Simulation summary

## Zr<sub>2</sub>HfC<sub>2</sub>N (space group P-3m1)
r²SCAN results
formation enthalpy: -1.4 eV per atom

## RaAl<sub>2</sub>H<sub>6</sub> (space group R3m)
r²SCAN results
formation enthalpy: -0.1 eV per atom

## Ra<sub>2</sub>MgF<sub>6</sub> (space group I4/mmm)
PBEsol results
formation enthalpy: -3.7 eV per atom

## CdSn<sub>4</sub>S<sub>5</sub> (space group R-3m)
MACE-MPA-0 (machine-learned potential) results
formation enthalpy: -0.4 eV per atom

## TiNb<sub>2</sub>TaC<sub>4</sub> (space group Pmmm)
PBEsol results
formation enthalpy: -0.7 eV per atom

## TiW<sub>2</sub>Sb (space group P4<sub>2</sub>/mmc)
HSE06 results
formation enthalpy: 0.0 eV per atom

## SrHOCl (space group P6<sub>3</sub>mc)
r2SCAN+D3(BJ) results
formation enthalpy: -2.4 eV per atom

## Sc<sub>6</sub>BiSb<sub>2</sub>S<sub>3</sub> (space group C2/m)
r²SCAN results
formation enthalpy: -1.5 eV per atom